First-principles data

chalcopyrite CuAlSe₂ (space group #122), temperature: 600, bands: hse06, carriers: holes, doping: 19 / strained cells' levels (r2SCAN, without spin-orbit coupling) / holes' deformation potential: 0.7 eV
K₃Cu₈Te₂S₄ (space group #12), (100) surface / r2SCAN+rVV10 / work function: 3.7 eV
Tb2MgSe4 (space group Fd-3m) / DFT-HSE06 (remark: 4f levels left out) / calculated least direct gap: 2.07 eV
Bi₅S₇ (space group #12), (001) surface / r2SCAN+rVV10 / surface energy: 0.3 J/m2
MgPd₂In₃ (space group #63) / DFT-r2SCAN / net magnetic moment: 0.0 μB/atom
Ba₃CdNb₂O₉ (space group #164) / DD-r2SCANH with spin-orbit coupling / excess of the least direct gap over the band gap by DD-r2SCANH: 0.13 eV
ilmenite-type ZnGeO3 (space group R-3), (0001) surface / DD-RSH-CAM, as a correction to r2SCAN / ionisation energy by DD-RSH-CAM: 8.41 eV / electron affinity by DD-RSH-CAM: 2.57 eV
Rb₃In₂Sb₂ (space group #71) / DFT-PBEsol / net magnetic moment: 0.0 μB/atom
Mg2ZnTe3 (space group Cc) / r2SCAN+rVV10 / volume: 32 Å³/atom
K₃Cu₃As₂ (space group #166) / DFT-HSE06 / calculated band gap: 2.0 eV
Sc₂VIr₅B₂ (space group #127) / r2SCAN, with independent particles / film's extinction coefficient k at 365 nm: 3.09 / film's refractive index n at 365 nm: 3.50
Sc₃CuGe₃ (space group #12), (201̄) surface / DFT-r2SCAN / surface energy: 1.1 J/m2
Ag₂MgMnO₄ (space group #13) / DFT-r2SCAN / shear modulus: 47 GPa / Young's modulus: 127 GPa
La₄MgMo₂O₁₂ (space group #12) / r2SCAN+U / net magnetic moment: 0.0 μB/atom
InSn2Sb (space group I-42d) / r2SCAN+rVV10 / formation energy: 0.0 eV/atom
SrZn₂As₂ (space group #164), temperature: 300, mass of: Sr, mass: 300.0 / Boltzmann equation in r2SCAN, with Sr's mass set to 300 / mean lattice thermal conductivity at 300 K by the Boltzmann equation in r2SCAN, with one element's mass changed: 3.67 W/(m K) / lattice thermal conductivity in its best direction at 300 K by the Boltzmann equation in r2SCAN, with one element's mass changed: 3.99 W/(m K) / lattice thermal conductivity in its worst direction at 300 K by the Boltzmann equation in r2SCAN, with one element's mass changed: 3.04 W/(m K) / ratio of the best direction's lattice thermal conductivity to the worst's at 300 K by the Boltzmann equation in r2SCAN, with one element's mass changed: 1.31 / mean lattice thermal conductivity with one isotope of each element at 300 K by the Boltzmann equation in r2SCAN, with one element's mass changed: 3.70 W/(m K) / mean width of the phonons, as a share of their frequency, at 300 K by the Boltzmann equation in r2SCAN, with one element's mass changed: 2.05 %